First-principles data

| Formula | Space group | System | Theory | Remark | Result |
|---|---|---|---|---|---|
| gaseous Rh(CH3C(O)O)Cl2 | - | - | r2SCAN-D4//ωB97X-D3(BJ) | - | ΔE<sub>ST</sub> (singlet minus triplet) 41.3 kJ mol⁻¹ |
| bimolecular gas-phase exchange MoOCl<sub>3</sub> + SiH<sub>2</sub>Cl<sub>2</sub> → MoH(O)Cl<sub>2</sub> + SiHCl<sub>3</sub> | - | - | transition-state theory with Eckart tunneling on PBE0-D3(BJ)//ωB97X-D3(BJ) | not checked against measurements | log10 of the bimolecular rate constant in cm³/(molecule·s) at 100 °C (high-pressure limit) -21.3; log10 of the bimolecular rate constant in cm³/(molecule·s) at 200 °C (high-pressure limit) -20.1; log10 of the bimolecular rate constant in cm³/(molecule·s) at 300 °C (high-pressure limit) -19.4; log10 of the bimolecular rate constant in cm³/(molecule·s) at 400 °C (high-pressure limit) -18.8 |
| NH<sub>3</sub>* → NH<sub>2</sub>* + H* on Al/Co-terminated CoAl(110) with 6.6 preadsorbed Al(CH<sub>3</sub>) per nm² | - | simulation cell of 0.91 nm² in the surface plane | RPBE//rev-vdW-DF2 | the layer rearranges into a higher form than its reference, and a lower one may exist; the reactant is unbound in this method, so this means little | activation energy from the adsorbed reactant 1.35 eV |
| A-lanthanum(III) oxide | - | carbon dopant on an oxygen site (C<sub>O</sub>), spin-1 center with charge 0, at the oxygen site with 6 lanthanum neighbors on average 2.73 Å away, symmetry close to C_2h | PBEsol on HSE06 geometries | - | integrated spin density summed over all C sites 1.53 electrons; integrated spin density summed over all La sites 0.25 electrons; integrated spin density summed over all O sites 0.22 electrons |
| BAs (boron monoarsenide) | F-43m | C on As's site at the B core of the 90° Shockley partial, Burgers vector 1/6⟨112⟩, line along ⟨110⟩, glide plane (111), core structure: glide set, with the double-period reconstruction, one defect per 13.5 Å of line | HSE06 on r2SCAN geometries | the same calculation in r2SCAN missed its lab check in Si; includes the potential of a charged line, which depends on the cell | E<sub>b</sub> to the dislocation (q = -1, E<sub>b</sub> > 0 attractive) 0.40 eV |
| Si-terminated TaSi<sub>2</sub>(10-12) with one Ta atom 0.8 Å below the surface replaced by Ir | - | - | rev-vdW-DF2 | this method missed its lab check on pure metals | formation energy of substitutional Ir on the Ta site (referenced to the elemental solids) -0.18 eV; E<sub>segr</sub> from a like site at 4.2 Å depth to this site (negative if exothermic) -1.28 eV |
| O-adsorbed Ag(100) (θ = 6.0 O/nm², initially adsorbate-free surface) | - | reaction O(g) → O(surface), lateral cell area of 1.33 nm² | RPBE//r2SCAN+rVV10 | r2SCAN+rVV10 missed its lab check | average reaction energy from zero to this coverage -3.05 eV |
| O vacancy near the interface of ZrO<sub>2</sub>/SiO<sub>2</sub> on Si(001) | - | 0.8 Å into the amorphous SiO2 from interface 3, the second interface of SiO2 with ZrO2, at a site bonded to 1 Si + 2 Zr, Fermi level at the VBM of Si, against O2 molecules | r²SCAN | one site in one model; not converged with the cell's size; not checked against measurements | formation energy (q = +2) 6.08 eV |